First-principles data

Compound & Symmetry & Method & Conduction-band effective mass [m0] \\
\hline
trigonal ordered SnSe$_{0.5}$S$_{1.5}$ & #164 & PBE+D3(BJ) & 0.42 \\
orthorhombic Cd3 S1 Se1 Te1 & #44 & revTPSS & 0.08 \\